[r2SCAN+rVV10] I/Si(111), coverage 5.2 I nm⁻², adsorbed on the clean 2×2 adatom/rest-atom reconstruction, 1.53 nm^2 surface supercell (remark: a rebuilt layer, which a real surface needn't reach): mean Bader charge (added I bonded to 1 Si) = -0.50 e, mean I-Si bond length (added I bonded to 1 Si) = 2.486 Å
[r2SCAN+rVV10] nitrogen-modified NiSi(010) (initially bare, 3.5 adsorbed N/nm², Pnma indexing with b as the smallest lattice constant), 1.13 nm^2 surface supercell (remark: a rebuilt layer, which a real surface needn't reach; the starting surface has a lower form): mean Bader charge (added N bonded to 2 Ni and 2 Si) = -2.07 e, mean N-Ni bond length (added N bonded to 2 Ni and 2 Si) = 2.096 Å, mean N-Si bond length (added N bonded to 2 Ni and 2 Si) = 1.706 Å